Calculated properties

We ran RPA+ on HSE06's orbitals on migration of the titanium interstitial in GaN (gallium nitride) (wurtzite, q = +3, unpaired electrons: 1) (remark: this method missed its lab check) and found that its barrier height for (0 0 1) in-plane migration is 2.08 eV.
When Y migration by the vacancy mechanism in GaAs (F-43m) (zinc-blende, on Ga's site, paired with a vacancy of Ga, charge -3) is calculated with DFT (r2SCAN), the Em (3D) is 2.34 eV.
We ran DFT (r2SCAN) on migration of the bromine interstitial in LaAlO3 (lanthanum aluminate) (R-3c) (rhombohedral, q = +1) and found that its Em (3D) is 1.55 eV.
When Co migration by the interstitial mechanism in HfO2 (monoclinic, charge 0, unpaired electrons: 1) is calculated with RPA+ on HSE06's orbitals (remark: this method missed its lab check), the barrier height for (1 0 0) in-plane migration is 2.14 eV.